{"formula": "rhombohedral Au2CuSn", "sg": "R3m", "case": "-1.5% biaxial strain in the (10-10) plane", "xc": "DFT (r2SCAN)", "remark": "doubtful", "energy relative to the unstrained cell [meV/atom]": 1.259}
{"formula": "monoclinic Cd2HgSeTe2", "sg": "C2", "xc": "DFT (r2SCAN)", "hole mass (harmonic mean over directions) [m_e]": 0.461}
{"formula": "tetragonal Sn4Te5", "sg": "I4/m", "xc": "DFT (PBEsol)", "density of states within about 0.2 eV of the Fermi level [states/eV per atom]": 0.596, "shear modulus (Hill average) [GPa]": 13.07, "Young's modulus (Hill average) [GPa]": 34.88, "elastic constant C11 [GPa]": 64.89, "elastic constant C12 [GPa]": 16.13, "elastic constant C13 [GPa]": 17.38}
{"formula": "tetragonal LaGa2", "sg": "I4_1/amd", "xc": "DFT (r2SCAN)", "density [g/cm³]": 6.472, "mean distance to the nearest neighbour [Å]": 2.767, "lattice constant a [Å]": 4.366, "lattice constant c [Å]": 14.99, "mean distance from the Ga site to its 3 nearest neighbours [Å]": 2.509}
{"formula": "SnPbGe4S2Te4", "sg": "Cm", "xc": "DFT (PBEsol)", "volume [Å³ per atom]": 25.8}
{"formula": "monoclinic Ba2ZnAsSb", "sg": "P2_1/m", "xc": "hybrid DFT (HSE06)", "computed band gap [eV]": 0.94}
{"formula": "orthorhombic Cd2ZnSSe2", "sg": "Imm2", "xc": "DFT (PBEsol)", "remark": "doubtful", "static dielectric constant": 10.9}
{"formula": "RuCu8", "sg": "I4/mmm", "xc": "r2SCAN+SOC", "volume [Å³ per atom]": 11.8}
{"formula": "tetragonal AgCuTlInSe4", "sg": "I-4", "xc": "DFT (PBEsol)", "bulk modulus [GPa]": 56}
{"formula": "Rb2CaMgAs2", "sg": "P-4m2", "case": "on the lattice of K2CaMgAs2", "xc": "DFT (PBEsol)", "computed smallest direct gap [eV]": 1.437}
{"formula": "Sc3BiSeTe5", "sg": "Cm", "case": "+1% biaxial strain in the (100) plane", "xc": "rVV10", "volume [Å³ per atom]": 31.4}
{"formula": "tetragonal InGaAlBSb4", "sg": "I-4", "xc": "rev-vdW-DF2", "volume [Å³ per atom]": 28.3}
{"formula": "Mg5InSi", "sg": "P4/mmm", "xc": "DFT (PBEsol)", "lowest optical phonon at the zone centre (negative if imaginary) [cm⁻¹]": 96.23, "resistivity from phonons at 300 K (in the basal plane) [μΩ cm]": 11.06, "resistivity from phonons at 300 K (along c) [μΩ cm]": 12.25, "electron-phonon coupling constant λ": 0.401, "electrons' mean free path at 300 K [nm]": 12.05}
{"formula": "orthorhombic TiVW2N4", "sg": "Pmm2", "xc": "hybrid DFT (HSE06)", "density of states within about 0.2 eV of the Fermi level [states/eV per atom]": 0.258}
{"formula": "rhombohedral Ga3AlAs3P", "sg": "R3m", "xc": "hybrid DFT (HSE06)", "computed smallest direct gap [eV]": 1.619}
{"formula": "monoclinic Ta3WCN3", "sg": "Pm", "xc": "PET-OMAD-S (machine-learned potential)", "lowest optical phonon at the zone centre (negative if imaginary) [cm⁻¹]": 144.6}